DFT results

When CsKNiCl5 [Imm2] is calculated with r2SCAN+rVV10, the E_f is -1.60 eV per atom. When Ge substituting for Te in B3 beryllium telluride (1 out of 27) is calculated with HSE06 hybrid DFT, the calculated width of the largest electronic gap close to EF is 1.365 eV, the total magnetization of the cell is 2 μB and the largest on-site spin moment is 0.481 μB. Experimentally, undoped BeTe (zinc blende, F-43m) has a band gap of 2.8 eV (300 K, indirect, optical reflection). When the (11-20) surface of Si3C [P-6m2] (6.8 Å film) is calculated with HSE06 hybrid DFT, the IP is 5.24 eV. We ran r2SCAN+rVV10 on Fe substituting for Si in ZnCaSi2O6 clinopyroxene (1 out of 8) and found that its total magnetization of the cell is 4 μB and its largest on-site spin moment is 2.988 μB. When Rh2Cr [I4_1/amd] is calculated with PET-OMat-S (machine-learned potential), the arithmetic mean of the Voigt and Reuss shear moduli is 125.5 GPa, the Young's modulus E in the Hill approximation is 311.1 GPa, the single-crystal elastic constant C11 is 315.0 GPa, the single-crystal elastic constant C12 is 157.0 GPa, the single-crystal elastic constant C13 is 137.0 GPa and the single-crystal elastic constant C33 is 301.1 GPa. When TiSn3S8 [P2/m] is calculated with PET-OMAD-S+D3(BJ) (machine-learned potential) (remark: doubtful: it relaxed to a cell whose proportions differ from the given one's by over 8%), the bulk modulus B0 is 47 GPa. We ran HISS on a (110)-oriented surface of Ga5PtRh4 [P4/mmm] (8.3 Å thick film) and found that its density of states within about 0.2 eV of the Fermi energy is 0.298 states/eV per atom. We ran DFT (PBEsol) on GaRu4Y5 [P4/mmm] (remark: doubtful) and found that its density of states within about 0.2 eV of the Fermi energy is 0.703 states/eV per atom.